Calculated properties

Task: estimate the transition-state theory on optB88-vdW//r2SCAN+rVV10 result for methoxo(methyl)bis(methylcyclopentadienyl)hafnium adsorbed on a full inhibitor layer of aniline (bound by aniline → C6H6N* + ½ H2; 1.9 per nm²), less one molecule per cell, on clean (0001) facet of Ru (supercell area 1.57 nm², p_gas = 10 Pa) (remark: not checked against measurements; with estimated vibrations).
Answer: log10(equilibrium coverage) of the molecularly adsorbed species at 250 °C, as a fraction of sites and with reactions neglected -2.7

Task: estimate the transition-state theory on rev-vdW-DF2//r2SCAN+rVV10 result for H2O adsorbed on a full inhibitor layer of 3-hexyne (bound by hexyne → C6H9* + ½ H2; 2.8 per nm²) on pristine (100) surface of TiN (supercell area 1.78 nm², p_gas = 10 Pa) (remark: r2SCAN+rVV10 missed its lab check on layers' densities and losses).
Answer: log10(equilibrium coverage) of the molecularly adsorbed species at 250 °C, as a fraction of sites and with reactions neglected -3.3

Q: What does transition-state theory on optB88-vdW//r2SCAN+rVV10 give for tetrakis(tert-butoxo)hafnium adsorbed on a full inhibitor layer of butylphosphonic acid (bound by BuPO3H2 → PC4H10O3* + ½ H2; 5.4 per nm²), less one molecule per cell, on clean (110) facet of W (supercell area 1.48 nm², p_gas = 10 Pa) (remark: not checked against measurements; the reference layer relaxed to a lower form; with estimated vibrations)?
A: The log10(equilibrium coverage) of the molecularly adsorbed species at 250 °C, as a fraction of sites and with reactions neglected is -6.9.

Q: What does transition-state theory on HSE06-D3(BJ)//r2SCAN+rVV10 give for (cyclopentadienyl)tris(dimethylamido)hafnium adsorbed on a full inhibitor layer of butyl(dimethylamino)dimethylsilane (bound by SiMe2(nBu)(NMe2) + H* → SiC6H15* + C2H7N; 2.1 per nm²), less one molecule per cell, on a-SiO2 (4.1 OH/nm²) (supercell area 1.45 nm², p_gas = 10 Pa) (remark: not checked against measurements; one patch of a glass that a learned potential made; the slab has a lower form; with estimated vibrations)?
A: The log10(equilibrium coverage) of the molecularly adsorbed species at 250 °C, as a fraction of sites and with reactions neglected is -5.5.

Task: estimate the transition-state theory on optB88-vdW//r2SCAN+rVV10 result for tetrakis(dimethylamido)titanium adsorbed on amorphous Si3N4 with 4.3 NH2 and 4.3 NH per nm² (1.16 nm² cell, gas at 10 Pa) (remark: not checked against measurements; one patch of a glass that a learned potential made; the slab has a lower form).
Answer: log10(equilibrium coverage) of the molecularly adsorbed species at 250 °C, as a fraction of sites and with reactions neglected -4.3